When Ba1 Mg1 O1 Sb2 Sr2 (I4mm) is calculated with DFT-PBEsol, the formation energy is -1.36 eV per atom. We ran DFT-r2SCAN on Al1 Hf1 In1 Zr1 (P4mm) and found that its formation energy is -0.41 eV per atom. We ran PET-OMat-S (machine-learned potential) on Cr3 N6 Nb1 V2 (P3m1) and found that its formation energy is -0.71 eV per atom. When Ca3HfZrO7 (I4mm) is calculated with DFT-PBEsol, the formation energy is -3.25 eV per atom. We ran DFT-r2SCAN on Al2 In1 N2 Sb1 (P3m1) and found that its formation energy is -0.26 eV per atom. We ran DFT-r2SCAN on Cd3 Hf5 (P4/mmm) and found that its formation energy is -0.07 eV per atom. We ran DFT-r2SCAN on Mo4 N4 Zr1 (I4/m) and found that its formation energy is -0.58 eV per atom. When Co3 Mn1 Pt2 (C2/m) is calculated with MACE-MPA-0 (machine-learned potential), the formation energy is -0.10 eV per atom. When Ga1 Pt6 Ta1 (Amm2) is calculated with MACE-MPA-0 (machine-learned potential), the formation energy is -0.61 eV per atom. We ran r²SCAN+D3(BJ)-ATM on GaIn3AlN5 (R3m) and found that its formation energy is -0.44 eV per atom. We ran DFT-HSE06 on Ni2 P2 Y1 (Fddd) and found that its formation energy is -1.03 eV per atom. We ran DFT-r2SCAN on Al3 Nb1 Ru3 Ti1 (Pmm2) and found that its formation energy is -0.45 eV per atom. We ran DFT-r2SCAN on SrAg2Al2 (P4/nmm) and found that its formation energy is -0.26 eV per atom. We ran SCAN on Ca3 P1 Sb2 (P-62m) (remark: doubtful: it includes the strain energy of another functional's geometry) and found that its formation energy is -1.07 eV per atom. When Bi2 Cd1 Rb2 Sr1 (P-4m2) is calculated with WC (remark: doubtful: it includes the strain energy of another functional's geometry), the formation energy is -0.53 eV per atom. When Si1 Sn3 (I-42d) is calculated with rMS-RPBEl, the formation energy is 0.19 eV per atom. We ran DFT-r2SCAN on Co1 F4 Pb1 (C2/m) and found that its formation energy is -2.33 eV per atom. When Al2 Mn1 (P4/mmm) is calculated with DFT (LDA) (remark: doubtful: it includes the strain energy of another functional's geometry), the formation energy is -0.18 eV per atom. When Ag1 Al3 Hg4 (P4/mmm) is calculated with DFT-HSE06, the formation energy is 0.15 eV per atom. When Ba1 F6 Ru1 (R-3m) is calculated with SevenNet-0 (machine-learned potential), the formation energy is -2.58 eV per atom. We ran DFT-r2SCAN on TaMo6Cr (Cm) and found that its formation energy is 0.02 eV per atom. We ran r²SCAN+rVV10 on S1 Se3 Zr2 (Cm) (remark: doubtful: it includes the strain energy of another functional's geometry) and found that its formation energy is -1.29 eV per atom. We ran DFT-PBEsol on Cr5Ni (Cmmm) (remark: doubtful) and found that its formation energy is 0.11 eV per atom. We ran BLYP on Co1 Nb3 Ni2 Si3 (P3m1) (remark: doubtful: it includes the strain energy of another functional's geometry) and found that its formation energy is -0.14 eV per atom.